{"compound": "Pt substituting for one Ir atom in the first layer of the Ir(100) surface", "method": "rev-vdW-DF2", "remark": "this method missed its lab check on pure metals; the real surface reconstructs, unlike this one", "formation energy of substitutional Pt on the Ir site (referenced to the elemental solids) [eV]": -0.48, "energy change on moving the impurity to this site from an equivalent site 3.8 Å below the surface [eV]": -0.65}
{"compound": "SiO2(101) (α-cristobalite, 4.9 single silanols/nm²)", "system": "band of the O-H stretch of OH bonded to Hf (one mode per cell) at the reacting site after the step Hf-O-H* + ZrCl4 → Hf-O-ZrCl3* + HCl (earlier: HfCl4 binds at O-H and loses Cl as HCl, then H2O replaces the grafted group's Cl with OH, releasing HCl (three times)), lateral cell size 1.6 nm²", "method": "rev-vdW-DF2", "remark": "not checked against measurements; the product may have lower forms", "IR intensity per cell with the field normal to the surface [km/mol]": 31}
{"compound": "a-InGaZnO4 (cooling rate 3 K/ps)", "system": "Ga atom (neighbours O at 1.80, 1.83, 1.83 and 1.89 Å; nearest metal Zn at 2.90 Å; 4.4 Å from the defect) at an O vacancy holding two H (charge +1; as H2; the missing O was bonded to 1 In, 1 Ga and 1 Zn; nearest metals In at 2.1 Å, Zn at 2.4 Å, Zn at 2.9 Å, Ga at 3.0 Å and Ga at 3.2 Å)", "method": "r2SCAN", "remark": "not checked against measurements; a learned potential made the glass; it may ionize in a larger cell; this method's Ga and In couplings were 30 to 70% too small in two measured radicals; the isotropic part lacks core polarization; this form is never the stable one in HSE06", "⁶⁹Ga isotropic HFC constant [MHz]": 124, "smallest-magnitude principal value of the ⁶⁹Ga hyperfine tensor [MHz]": 120, "⁶⁹Ga hyperfine coupling Ayy (intermediate-magnitude principal value) [MHz]": 120, "largest-magnitude principal component of the gallium-69 hyperfine interaction [MHz]": 133}
{"compound": "diamond cubic Si", "space_group": "#227", "system": "Te-F pair (Te_Si–F_i), charge +1, C3v symmetry, local vibrational mode: the only one, mainly a stretch of Si-F", "method": "r2SCAN", "harm. freq. [cm-1]": 614, "harmonic frequency calculated in the 64-atom host supercell with one k-point [cm-1]": 606, "harmonic frequency with one ²⁸Si atom 1.70 Å from the defect's F replaced by ³⁰Si [cm-1]": 607}
{"compound": "wurtzite AlN", "space_group": "#186", "system": "C-Si pair (C_N–Si_Al), ground-state configuration in each charge state", "method": "r2SCAN", "remark": "the pair may not be bound; not checked against measurements", "lowest principal elastic dipole moment at charge +2 and EF = Ev (positive sign: defect expands the lattice) [eV]": -6.3, "elastic dipole tensor, middle principal component, q = +2, EF at VBM, positive if the defect expands the lattice [eV]": 0.2, "largest principal value of the elastic dipole tensor in charge state +2 with the Fermi level at the VBM (positive for lattice expansion) [eV]": 12.6}
{"compound": "3C-SiC (space group F-43m) doped with 3.0×10²¹ cm⁻³ Ga occupying 6.25% of the C sites", "system": "non-SOC calculation, ordered array of neutral impurities, host at its undoped r2SCAN lattice constants", "method": "LAK on r²SCAN geometries", "remark": "not checked against measurements; its carriers are neither clearly free nor bound; the valence band edge is ill-defined", "theoretical mean energy of the second-lowest majority-spin impurity band in the gap (above the valence band edge) [eV]": 1.00, "theoretical bottom of the second-lowest majority-spin impurity band in the gap (above the valence band edge) [eV]": 0.63, "theoretical top of the second-lowest majority-spin impurity band in the gap (above the valence band edge) [eV]": 1.36, "filling of the second-lowest majority-spin impurity band in the gap [%]": 89, "share on Ga of the second-lowest majority-spin impurity band in the gap [%]": 30, "projected weight on the gallium dopant's neighbours of the second-lowest majority-spin impurity band in the band gap [%]": 25}
{"compound": "ZrO2:(Y,Nb) in the polar Pca2₁ phase, on 6.25% and 6.25% of cation sites respectively", "system": "(001)-oriented film at -2% biaxial strain, single Zr28Y2Nb2O64 special quasirandom structure", "method": "r²SCAN+rVV10", "average Bader charge of Y [e]": 2.24, "average Bader charge of Zr [e]": 2.69, "average Bader charge of Nb [e]": 2.88, "average Bader charge of O [e]": -1.33}
{"compound": "O vacancy plus added NH near the interface between amorphous Al2O3 and the amorphous InGaZnO4 beneath it", "system": "depth in a-InGaZnO4 = 1.5 Å, relative to interface 1", "method": "r2SCAN", "remark": "one site in one model; a nearby site is lower; a lower state of another sort isn't counted; a lower structure may be missing; the passivant doesn't stay bonded at the defect; includes a wider rearrangement of the stack; not checked against measurements", "E_bind(NH) (relative to the isolated radical, Fermi energy at the VBM of amorphous InGaZnO4, positive if exothermic) [eV]": 3.83}
{"compound": "CHNH2 adsorbed on the (111) facet of NiSi2 with Si as the terminating layer", "method": "r²SCAN+rVV10//rev-vdW-DF2", "remark": "the same calculation in rev-vdW-DF2 missed its lab check", "ΔE_form with CH4, NH3 and H2 gases as the energy reference [eV]": 1.59}
{"compound": "hexagonal-phase La2O3(0001) hydroxylated to 10.0 OH groups/nm²", "system": "reaction O-H* + SiMe3(NMe2) → O-SiMe3* + HNMe2 (SiMe3(NMe2) = (dimethylamino)trimethylsilane), lateral cell area: 1.20 nm²", "method": "HSE06-D3(BJ)//r²SCAN+rVV10", "remark": "r2SCAN+rVV10 missed its lab check on barriers; the slab has a lower form; the surface has many forms, and lower ones may exist", "transition-state energy relative to the adsorbed state [eV]": 1.02, "saddle-point energy relative to the isolated reactants [eV]": 0.05}
{"compound": "adsorbed CH3C(CH2)CH3 on Al/Sc-terminated Al3Sc(111)", "method": "optB88-vdW//rev-vdW-DF2", "remark": "the same calculation in rev-vdW-DF2 missed its lab check on binding energies", "Gibbs adsorption energy within the harmonic approximation at 200 °C and 10 Pa [eV]": 0.49, "Gibbs adsorption energy within the harmonic approximation at 300 °C and 10 Pa [eV]": 0.72, "Gibbs adsorption energy within the harmonic approximation at 400 °C and 10 Pa [eV]": 0.95}
{"compound": "gaseous GaH2I", "system": "name: dihydridoiodogallium", "method": "ωB97M-V//ωB97X-D3(BJ)", "vertical ionization energy [eV]": 9.54}
{"compound": "pre-reaction complex for the gas-phase abstraction reaction ZnCl2 + SiH3 → ZnCl + SiH3Cl", "system": "2S+1 = 2", "method": "PBE0-D3(BJ)//ωB97X-D3(BJ)", "remark": "not checked against measurements", "ΔH(298 K) relative to separated reactants [kJ/mol]": -35.9}
{"compound": "filled β-Mn-type Mo3Re2C", "system": "r2SCAN lattice parameters and atomic positions", "method": "LAK + Boltzmann transport with a constant mean free path", "remark": "not checked against measurements", "orbital magnetoresistance with the field perpendicular to the current (three-axis average, field × mean free path = 100 T nm) [%]": 4.0, "orbital magnetoresistance with the field perpendicular to the current (three-axis average, field × mean free path = 1000 T nm) [%]": 79, "longitudinal orbital magnetoresistance Δρ/ρ at Bℓ = 100 T nm, averaged over three axes [%]": 2.7, "longitudinal orbital magnetoresistance Δρ/ρ at Bℓ = 1000 T nm, averaged over three axes [%]": 35}
{"compound": "4H-SiC (0001) surface with the remaining sites H-covered", "system": "reaction CH3* → CH2* + H* (decomposition of an adsorbed fragment; the group's H moves to a surface Si atom that is two bonds from its site) at two neighbouring top atoms (Si-CH3 and bare Si), 0.98 nm² slab cell", "method": "RPBE//r²SCAN+rVV10", "remark": "not checked against measurements", "reaction energy, E(products) − E(reactants) [eV]": 0.66}
{"compound": "pristine Ru(0001)", "system": "reaction C2F3O2* → CF3* + CO2 at a full inhibitor layer of CF3COOH (bound by CF3COOH → C2O2F3* + ½ H2; 6.3 per nm²), lateral cell area: 1.57 nm²", "method": "transition-state theory on r²SCAN+rVV10", "remark": "this method missed its lab check on layers' densities and losses; faster ways of decomposing weren't searched; other bonds change too; the loss may only thin the layer; with estimated vibrations", "log10(r_net / s⁻¹) per site at 150 °C, competing reactions neglected": -10.8, "log10(r_net / s⁻¹) per site at 250 °C, competing reactions neglected": -6.3, "log10(r_net / s⁻¹) per site at 350 °C, competing reactions neglected": -3.1, "log10(r_net / s⁻¹) per site at 450 °C, competing reactions neglected": -0.9}